When the (210) face of ZnC2O4 (space group P21/c) is calculated with r2SCAN, the surface energy is 0.28 J/m².

When the (110) surface of HfZr2 (space group Cmcm) is calculated with r2SCAN, the surface energy is 1.82 J/m².

When Ta5SbSe3 (space group Cm) is calculated with r²SCAN+rVV10, the volume is 18.9 Å³ per atom.

When Zn2AuInTe4 (space group I-42m) is calculated with HSEsol, the energy of formation is -0.43 eV per atom.

We ran r2SCAN on the (110) face of Lu2CrO6 (space group C2/c) (on: anion) and found that its adsorption energy of H on an anion is -1.13 eV.

When PdTi8Ge4Te8 (space group R-3m) is calculated with r2SCAN, the volume is 22.4 Å³ per atom.

We ran r2SCAN on the (110) face of SiN (space group Pnnm) and found that its surface energy is 1.57 J/m².

When Ac4Ti3O12 (space group P63) is calculated with r2SCAN, the density is 8.22 g/cm³, the energy above competing phases is 33 meV/atom and the cohesive energy is 6.89 eV/atom.

We ran PBEsol on Hf2N2Te (space group P-3m1) and found that its volume is 16.0 Å³ per atom.

We ran r2SCAN on CoAl3O6 (space group R3) and found that its density is 4.60 g/cm³, its energy above competing phases is 24 meV/atom and its cohesive energy is 6.04 eV/atom.

When RbPb2BiSe4 (space group Pmm2) is calculated with r²SCAN+rVV10, the energy of formation is -0.68 eV per atom.

When Ca2FeCr2TiO8 (space group Pmn21) is calculated with r2SCAN, the volume is 10.5 Å³ per atom.

When the (110) face of PtIn (space group C2/m) is calculated with r2SCAN, the work function is 4.34 eV.

When TiSi31 (space group I-43m) is calculated with r2SCAN, the bulk modulus is 93 GPa.

When ScNb2Al3 (space group Cmmm) is calculated with r2SCAN, the mean energy of a set of vacancies is 1.72 eV.

We ran HSE06 on Pt2Sc23Ga7O48 (space group P1) and found that its volume is 11.4 Å³ per atom.